Calculated properties

According to r2SCAN+rVV10//PBE0-D3(BJ), the gas-phase reaction CH3CH(CH3)NCH2 → CH3CHCH3 + CH2N (remark: not checked against measurements) has a reaction enthalpy at 298 K of 272.6 kJ/mol. At the r2SCAN-D4//PBE0-D3(BJ) level, the gas-phase reaction Ni(tmeda)Cl2 → Ni(tmeda)Cl + Cl (tmeda: tetramethylethylenediamine) (remark: not checked against measurements) shows a reaction enthalpy at 298 K of 370.8 kJ/mol. At the CCSD(T)//PBE0-D3(BJ) level, the gas-phase reaction AsH2(NEtMe) → AsH2(NHMe) + C2H4 (remark: not checked against measurements) shows a reaction enthalpy at 298 K of 75.7 kJ/mol. According to r2SCAN-D4//ωB97X-D3(BJ), the gas-phase silylation Ni(CH2CHCH2)Cp + SiH4 → Ni(SiH3)Cp + CH3CHCH2 (remark: not checked against measurements) has a reaction enthalpy at 298 K of 99.1 kJ/mol. According to ωB97M(2)//PBE0-D3(BJ), the gas-phase reaction BCl2(StBu) → BCl2(SH) + Me2C=CH2 (remark: not checked against measurements) has a reaction enthalpy at 298 K of 80.3 kJ/mol. At the PW6B95-D3(BJ)//ωB97X-D3(BJ) level, the gas-phase reaction MoO2Br2 + Si(OH)(NH2)3 → MoO(OSi(NH2)3)(OH)Br2 (second reactant: a molecular model of a silanol on nitride; surface modeled: silicon nitride) (remark: not checked against measurements; the new group bends back onto the metal, which a surface may not allow) shows a reaction enthalpy at 298 K of -54.4 kJ/mol. At the ωB97M-V//ωB97X-D3(BJ) level, the gas-phase ligand exchange Pt(CH3)3Cp + SiH2Cl2 → Pt(CH3)2CpCl + SiH2ClCH3 (remark: not checked against measurements) shows a reaction enthalpy at 298 K of 16.9 kJ/mol, a Gibbs energy of reaction at 100 °C and 1 bar of 21.2 kJ/mol, a Gibbs energy of reaction at 200 °C and 1 bar of 22.0 kJ/mol, a Gibbs energy of reaction at 300 °C and 1 bar of 22.6 kJ/mol and a Gibbs energy of reaction at 400 °C and 1 bar of 23.3 kJ/mol. At the PBE0-D3(BJ)//ωB97X-D3(BJ) level, the gas-phase oxidative addition Rh(C2H4)(acac) + SiH2Cl2 → RhH(SiHCl2)(C2H4)(acac) (acac: acetylacetonate) (remark: the same calculation in ωB97M-V missed its lab check on transition metals' reaction enthalpies; the bond is only partly broken in the product) shows a reaction enthalpy at 298 K of -183.7 kJ/mol. At the PBE0-D3(BJ)//ωB97X-D3(BJ) level, the gas-phase reaction Al(CH3CH(CH3)O)(CH3)2 + Si(OH)(NH2)3 → Al(OSi(NH2)3)(CH3)2 + CH3CH(CH3)OH (second reactant: a molecular model of a silanol on nitride; surface modeled: silicon nitride) (remark: not checked against measurements; the new group bends back onto the metal, which a surface may not allow) shows a reaction enthalpy at 298 K of -65.8 kJ/mol. According to CCSD(T)//ωB97X-D3(BJ), vapor-phase SiH2 insertion into a bond of Ti(CH3)Cl3 producing Ti(SiH2CH3)Cl3 (remark: the same calculation in ωB97M-V missed its lab check on transition metals' reaction enthalpies) has a reaction enthalpy at 298 K of -224.5 kJ/mol. According to CCSD(T)//PBE0-D3(BJ), the gas-phase reaction Ti(NHMe)(NMe2)3 → TiH(NMe2)3 + HN=CH2 (remark: not checked against measurements) has a reaction enthalpy at 298 K of 195.4 kJ/mol. At the PBE0-D3(BJ)//ωB97X-D3(BJ) level, the metathesis reaction ReF6 + Si2H6 → ReHF5 + SiH3SiH2F in the gas phase (remark: not checked against measurements; strong spin-orbit coupling is left out) shows a reaction enthalpy at 298 K of -25.6 kJ/mol. At the ωB97M(2)//PBE0-D3(BJ) level, the gas-phase reaction Al(N(CH3)2)2I → AlH(N(CH3)2)I + CH3NCH2 (remark: not checked against measurements) shows a reaction enthalpy at 298 K of 166.2 kJ/mol. According to CCSD(T)//PBE0-D3(BJ), the gas-phase reaction Te(OEt)2 → Te(OH)(OEt) + C2H4 (remark: not checked against measurements) has a reaction enthalpy at 298 K of 61.0 kJ/mol. At the ωB97M(2)//PBE0-D3(BJ) level, the gas-phase reaction CHCCHCHCHO → CHCCHCHCO + H shows a reaction enthalpy at 298 K of 348.1 kJ/mol. At the r2SCAN-D4//ωB97X-D3(BJ) level, the gas-phase addition of NH3 to MoO2Cl2 to form Mo(NH2O)(OH)Cl2 (remark: not checked against measurements) shows a reaction enthalpy at 298 K of 221.9 kJ/mol.